Calculated properties

| formula | space group | case | method | remark | result |
|---|---|---|---|---|---|
| baddeleyite-type hafnium oxide | - | Al(Hf), net spin moment: 1 μB for charge 0, 0 μB for charge -1 | DD-r2SCAN | the same atoms are lower as another defect; from an extrapolated curve; such values missed their lab check | E_rel (q = 0, from the q = -1 geometry) 1.35 eV; Huang–Rhys factor on the q = 0 potential energy surface, starting from the q = -1 structure 41 |
| wurtzite GaN | P63mc | Cd on Ga's site next to Si on Ga's site, net spin 1 μB at charge +1 and 0 μB at charge 0 | HISS | such values missed their lab check | E_rel (q = +1, from the q = 0 geometry) 0.54 eV; Huang–Rhys factor on the q = +1 potential energy surface, starting from the q = 0 structure 14; effective phonon energy ħΩ in charge state +1, along the +1/0 configuration coordinate 31 meV; E_rel (q = 0, from the q = +1 geometry) 0.68 eV; Huang–Rhys factor on the q = 0 potential energy surface, starting from the q = +1 structure 16; effective phonon energy ħΩ in charge state 0, along the +1/0 configuration coordinate 37 meV |
| Si (silicon) | - | Zn(i), net spin moment: 0 μB for charge +2, 1 μB for charge +1 | HSE06 | such values missed their lab check | E_rel (q = +2, from the q = +1 geometry) 0.01 eV; Huang–Rhys factor on the q = +2 potential energy surface, starting from the q = +1 structure 0.33; effective phonon energy ħΩ in charge state +2, along the +2/+1 configuration coordinate 34 meV; E_rel (q = +1, from the q = +2 geometry) 0.01 eV; Huang–Rhys factor on the q = +1 potential energy surface, starting from the q = +2 structure 0.32; effective phonon energy ħΩ in charge state +1, along the +2/+1 configuration coordinate 33 meV |
| β-silicon nitride | - | Hf(Si), net spin moment: 1 μB for charge -1, 0 μB for charge -2 | HSE06 | such values missed their lab check | E_rel (q = -1, from the q = -2 geometry) 1.62 eV; Huang–Rhys factor on the q = -1 potential energy surface, starting from the q = -2 structure 33; effective phonon energy ħΩ in charge state -1, along the -1/-2 configuration coordinate 46 meV; E_rel (q = -2, from the q = -1 geometry) 1.21 eV; Huang–Rhys factor on the q = -2 potential energy surface, starting from the q = -1 structure 21; effective phonon energy ħΩ in charge state -2, along the -1/-2 configuration coordinate 50 meV |
| alpha-quartz SiO2 | P3221 | As on Si's site next to interstitial H, net spin 1 μB at charge +1 and 0 μB at charge 0, in a metastable form at charge +1 | HSE06 | it has rearranged away from the named sites; one charge is never the lowest (negative U); such values missed their lab check | E_rel (q = +1, from the q = 0 geometry) 1.23 eV; Huang–Rhys factor on the q = +1 potential energy surface, starting from the q = 0 structure 22; effective phonon energy ħΩ in charge state +1, along the +1/0 configuration coordinate 46 meV; E_rel (q = 0, from the q = +1 geometry) 1.64 eV; Huang–Rhys factor on the q = 0 potential energy surface, starting from the q = +1 structure 29; effective phonon energy ħΩ in charge state 0, along the +1/0 configuration coordinate 50 meV |
| α-alumina | R-3c, rhombohedral | Os(Al), net spin moment: 2 μB for charge +1, 1 μB for charge 0 | r²SCAN | such values missed their lab check | E_rel (q = +1, from the q = 0 geometry) 1.00 eV; Huang–Rhys factor on the q = +1 potential energy surface, starting from the q = 0 structure 12; effective phonon energy ħΩ in charge state +1, along the +1/0 configuration coordinate 76 meV; E_rel (q = 0, from the q = +1 geometry) 1.03 eV; Huang–Rhys factor on the q = 0 potential energy surface, starting from the q = +1 structure 12; effective phonon energy ħΩ in charge state 0, along the +1/0 configuration coordinate 75 meV |
| 4H-silicon carbide | P63mc, hexagonal | V(Si), hexagonal Si site, spin moment 2 μB in charge state 0 and 3 μB in charge state -1, metastable in charge state 0 | r²SCAN | may be a broken-symmetry spin state; such values missed their lab check | E_rel (q = 0, from the q = -1 geometry) 0.22 eV; Huang–Rhys factor on the q = 0 potential energy surface, starting from the q = -1 structure 3.1; effective phonon energy ħΩ in charge state 0, along the 0/-1 configuration coordinate 54 meV; E_rel (q = -1, from the q = 0 geometry) 0.22 eV; Huang–Rhys factor on the q = -1 potential energy surface, starting from the q = 0 structure 3.1; effective phonon energy ħΩ in charge state -1, along the 0/-1 configuration coordinate 55 meV |